First-principles data

Si DB backed by three O atoms near the Si(001)/SiO₂ interface, 3.1 Å into the amorphous SiO2 from interface 1, total charge 0, reaction: Si• + H2 → Si-H + H by HSE06 (remark: one path at one site in one model; this method missed its lab check) => forward energy barrier 0.46 eV
a-Al₂O₃ slab with 7.2 surface OH per nm², bis(dimethylamino)dimethylsilane adsorbed, 1.11 nm² surface unit cell by HSE06-D3(BJ)//r2SCAN+rVV10 (remark: not checked against measurements; one patch of a glass that a learned potential made; the slab has a lower form) => molecular adsorption energy (negative if bound) -1.40 eV
thermal ALD of NiSi2 on Si-terminated NiSi2(111) from NiCl2, then SiH4, doses: 10 Pa for 2 s then 100 Pa for 10 s, with 5 s purges by a mean-field microkinetic model on r2SCAN+rVV10//rev-vdW-DF2 (worse than guessing on published processes) (remark: this model missed its lab check; growth from the precursor alone may be false; some by-products' volatility is assumed; saturation is unsure, as dense layers rebuild the surface; self-limited growth, off the film's composition; the amount may depend on the film's assumed reach) => net growth per cycle of nickel at a deposition temperature of 300 °C 3.2 atoms/nm², net growth per cycle of silicon at a deposition temperature of 300 °C 1.9 atoms/nm²
polar orthorhombic (Pca21) HfO₂ with Tm on 12.5% of the cation sites and compensating vacancies on 3.12% of the O sites, 0 GPa, Hf₂₈Tm₄O₆₂ quasirandom supercell, single configuration, single domain, 1-axis on the long axis, 3-axis on the polarization vector as defined from cubic fluorite by LDA (remark: not checked against measurements) => stiffness matrix element C11 366 GPa, stiffness matrix element C22 399 GPa, stiffness matrix element C33 402 GPa, stiffness matrix element C23 142 GPa, stiffness matrix element C13 133 GPa, stiffness matrix element C12 162 GPa
diamond cubic silicon, complex of a single vacancy and a single vacancy (VSi–VSi), ground-state structure at each charge state q by HSE06 (remark: the spin is unsure; a charge isn't stable at this strain) => (0/-1) transition level above the valence band maximum under -2% biaxial (001) in-plane strain, for the lowest-energy orientation 0.950 eV
clean (110) facet of W, reaction Hf(NMe2)4 → C8H23HfN4* + H* (by C-H scission; Hf(NMe2)4 = tetrakis(dimethylamido)hafnium) at a full inhibitor layer of (diethylamino)trimethylsilane (bound by SiMe3(NEt2) → SiC7H18N* + ½ H2; 2.0 per nm²), 1.48 nm² surface unit cell by r2SCAN+rVV10 (remark: not checked against measurements; the inhibitors move aside, over an unknown barrier) => ΔEr for forming the adsorbed products from the non-interacting reactants -0.14 eV
the reaction CHCHC(CHC)CHCH* + O* → CHCHC(CHC)CHC* + OH* on Co(0001) by rev-vdW-DF2 (remark: not checked against measurements) => reaction energy at infinite separation of the adsorbed species 0.30 eV
Si–N bond cleavage by aqueous HF₂⁻ in the silicon nitride cluster model Si(NH₂)₂F-NHSiH₃, associative attack at 1 molar etchant, with 3 more water molecules included explicitly by r2SCAN-D4/SMD//B3LYP-D4 (remark: this method missed its lab check) => G_rel of the reactant complex (RC) at 25 °C, with the infinitely separated reactants set to zero 14.4 kJ/mol, activation free energy from the separated reactants to the first transition state (Si–F bond formation) at 25 °C 32.2 kJ/mol, free energy of intermediate 1 (adduct) at 25 °C with respect to the separated reactants -41.8 kJ/mol, Gibbs free energy of TS2 (Si–F bond formation) relative to the separated reactants at 25 °C 9.0 kJ/mol, Gibbs energy ΔG of the 2nd intermediate (addition complex) relative to the infinitely separated reactants at 25 °C -23.9 kJ/mol, Gibbs free energy change at 25 °C from the isolated reactants to the third transition state (transfer of hydrogen) -11.1 kJ/mol
polar orthorhombic (Pca21) Hf0.25Zr0.75O2 with Ce on 3.12% of the cation sites, stress-free, one quasi-random Zr24Hf7CeO64 cell, single domain, axis 1 the long one and 3 along the polarization as counted from fluorite by r2SCAN+rVV10 (remark: not checked against measurements) => stiffness matrix element C44 89 GPa, stiffness matrix element C55 90 GPa, stiffness matrix element C66 127 GPa
CCHCH₂CHC* + O* → CCHCHCHC* + OH* on Ir(111) by RPBE//rev-vdW-DF2 (remark: not checked against measurements) => reaction energy at infinite separation of the adsorbed species 0.34 eV
atomic Br adsorbed on bare C54-TiSi2(001), coverage of 0.64 nm⁻² by vdW-DF2 (remark: the clean slab may have lower forms; the thin slab distorts; the surface is metastable, as it has a lower form; a bond of the surface opens) => shortest Br-Ti bond length between adsorbate and surface 2.67 Å
amorphous Ga-Zn oxide (Ga:Zn = 1:1), O atom (bonded to 3 Ga; to 4 Ga without the defect; 3.29 Å from the defect) at an O vacancy (charge +2; the missing O was bonded to 1 Ga and 2 Zn; nearest metals Ga at 1.8 Å, Zn at 2.1 Å, Zn at 2.2 Å, Ga at 3.2 Å and Zn at 3.5 Å) by r²SCAN (remark: such values missed their lab check; a learned potential made the glass) => C_Q(¹⁷O) 4.55 MHz, ηQ 0.13
removal of the N(CH₃)₂ ligand from adsorbed Mo(N(CH₃)₂) on Mo(111) to form Mo* + N(CH₃)₂* by r2SCAN+rVV10//rev-vdW-DF2 (remark: the same calculation in rev-vdW-DF2 missed its lab check) => ETS − EIS, with the adsorbed reactant as initial state 1.08 eV
gaseous As(NCO)3, name: tris(isocyanato)arsine by binary-encounter-Bethe (BEB) theory on Hartree-Fock orbitals with an ωB97M-V threshold (remark: not checked against measurements) => electron-impact total ionization cross section (TICS) at 100 eV 14.2 Å², electron-impact total ionization cross section (TICS) at 200 eV 12.2 Å², electron-impact total ionization cross section (TICS) at 500 eV 7.55 Å², electron-impact total ionization cross section (TICS) at 1000 eV 4.68 Å²
a free-standing (011) film of 8 cation layers cut from polar orthorhombic (Pca21) ZrO2, polar axis c, with 3 × (O replaced by NH) on each face per 38 Å² cell by r2SCAN+rVV10 (remark: not checked against measurements; it may have no barrier to the lower form; only metastable) => average cation–NH bond length for 3-fold coordinated NH on the positive polar surface 2.26 Å, average net Bader charge of 3-fold cation-coordinated NH at the positive polar surface -1.22 e, average cation–NH₂ bond length for 2-fold coordinated NH₂ on the positive polar surface 2.38 Å, average net Bader charge of 2-fold cation-coordinated NH₂ at the positive polar surface -0.67 e, ⟨dM–O⟩ for μ_3-O at the positive polar surface 2.15 Å, ⟨q_Bader⟩ of O_3c at the positive polar surface -1.35 e
short-circuited capacitor of tetragonal P4mm BaTiO₃(001) with Rh-terminated RhAl(001) electrodes, abrupt interfaces, CsCl-type RhAl strained to match a single-domain, TiO₂-terminated film of 17 cation planes by r2SCAN+rVV10 (remark: the same calculation in HSE06 missed its lab check; the electrode is strained by up to 5.7%; carriers spilled into the film in r2SCAN+rVV10, so barriers and fields reflect a pinned band edge, not the interface) => n-type SBH (polarization away from the interface) 0.24 eV, electron SBH at the interface on the head side of the polarization vector -0.26 eV, hole SBH at the interface on the tail side of the polarization vector 1.97 eV, p-type SBH (polarization into the interface) 2.47 eV
gaseous SnCl2(OEt)⁺, singlet, cation of: dichloro(ethoxo)tin by ωB97X-D3(BJ) (remark: the ion is at best metastable) => zero-point energy correction 1.994 eV
SiO2, recoiling O atom, α-quartz structure, bonded to 2 Si, 180-atom cell at 0 K, kicked about 3° off [11-20], 22° from pointing at a bonded neighbour, on a line that passes 0.3 Å from the O atom 4.9 Å ahead, one trajectory after a recoil of 39.1 eV by RPBE on r2SCAN geometries (remark: not checked against measurements) => excess potential energy ΔE_pot over the pristine lattice at the trajectory's highest-energy snapshot 26.41 eV
CH₂N(CH₂)CHCH* decomposition to CH₂NCH₂* + C₂H₂* on an Ni-terminated δ-Ni₂Si(100) slab with axes labelled so that b < a < c by rev-vdW-DF2 (remark: not checked against measurements) => reaction energy at infinite separation of the adsorbed species -0.01 eV
reaction SbH₂Cl⁺(g, rearranged) → SbH₂⁺(g) + Cl(g) by ωB97M-V//ωB97X-D3(BJ) (remark: not checked against measurements) => D(0 K) 2.74 eV
non-crystalline In–Ga–Zn oxide with [In]:[Ga]:[Zn] = 5:1:6, H atom (neighbours Zn at 1.69 Å (which has 3 O), In at 2.08 Å (4 O), In at 2.15 Å (4 O); nearest O at 2.64 and 2.70 Å) at an O vacancy holding one H (charge +1; as H on metal; the missing O was bonded to 2 In and 2 Zn; nearest metals Zn at 1.9 Å, In at 2.0 Å, In at 2.2 Å, Zn at 2.4 Å and Zn at 3.0 Å) by LAK on r2SCAN geometries (remark: such values missed their lab check, which had only other elements; a learned potential made the glass) => C_Q (e²qQ/h) of ²H 0.043 MHz, ηQ 0.45
wurtzite AlN (P63mc), Li on Al's site next to a vacancy of N, in its lowest form at each charge by HSE06 (remark: not checked against measurements) => CTL (0/-1) referenced to the valence band edge, cell volume changed hydrostatically by -1.5% 1.949 eV, CTL (0/-1) referenced to the valence band edge, cell volume changed hydrostatically by +1.5% 2.089 eV, defect level E(0/-1) − Ev, (001) biaxial strain of -2% 2.076 eV, defect level E(0/-1) − Ev, (001) biaxial strain of +2% 1.969 eV, defect level E(0/-1) − Ev in the most stable orientation, uniaxially stressed along [100] to -1% strain 2.022 eV, defect level E(0/-1) − Ev in the most stable orientation, uniaxially stressed along [100] to +1% strain 2.002 eV
the gas-phase dissociative electron attachment e⁻ + GaH(AsH3) → Ga(AsH3) + H⁻ by r2SCAN-D4//ωB97X-D3(BJ) (remark: not checked against measurements) => 0 K thermochemical threshold energy 2.03 eV
InAs (F-43m) with S on 3.12% of the As sites (5.6×10²⁰ cm⁻³), periodic array of neutral dopants, at the undoped r2SCAN+rVV10 lattice, no spin-orbit coupling by HSE06 on r2SCAN geometries (remark: this method missed its lab check) => computed band gap change of the undoped host at the same electron concentration in a jellium background -0.036 eV